Q: What does PBEsol give for a neutral vacant O site (VO) (next to 1 Hf and 2 Sn) in HfSnO<sub>4</sub> (space group Cmmm) (under +3% of biaxial strain in the (001) plane ({001} on the underlying tetragonal axes), 24-atom cell, from the pure elements)?
A: The formation energy E<sub>f</sub> is 4.2 eV.

Q: What does MACE-MPA-0 (machine-learned potential) give for a neutral vacant Ta site (VTa) in M'-YTaO<sub>4</sub> (space group P2/c) (24-atom cell, from the pure elements)?
A: The formation energy E<sub>f</sub> is 17.2 eV.

Q: What does TPSS give for a neutral native Mn interstitial (Mn<sub>i</sub>) in MnGa<sub>4</sub> (space group Im-3m) (30-atom cell, Mn-rich) (remark: doubtful: it includes the strain energy of another functional's geometry)?
A: The formation energy E<sub>f</sub> is 0.8 eV.

Q: What does PW91 give for neutral antisite Pd on the Ge sublattice (PdGe) in PdNiGe (space group P4/nmm) (24-atom cell, from the pure elements) (remark: doubtful: it includes the strain energy of another functional's geometry)?
A: The formation energy E<sub>f</sub> is 2.3 eV.

Task: estimate the PBEsol result for a neutral vacant Se site (VSe) in Mn<sub>2</sub>TeSe (space group R-3m) (28-atom cell, from the pure elements) (remark: doubtful).
Answer: formation energy E<sub>f</sub> 2.8 eV

Q: What does PBEsol give for a neutral vacant Hf site (VHf) (site 2 of 2) in Hf<sub>2</sub>ZrSnO<sub>8</sub> (space group Pmmm) (24-atom cell, from the pure elements)?
A: The formation energy E<sub>f</sub> is 18.0 eV.

Q: What does r2SCAN give for a neutral interstitial O atom (O<sub>i</sub>) in In<sub>2</sub>AlSb<sub>2</sub>As (space group P3m1) (24-atom cell, from the pure elements) (remark: doubtful: it includes the strain energy of another functional's geometry)?
A: The formation energy E<sub>f</sub> is -2.2 eV.

Q: What does MACE-MPA-0 (machine-learned potential) give for a neutral O vacancy in cristobalite-type BPO4 (space group I-4) (30-atom cell, from the pure elements)?
A: The formation energy E<sub>f</sub> is 4.9 eV.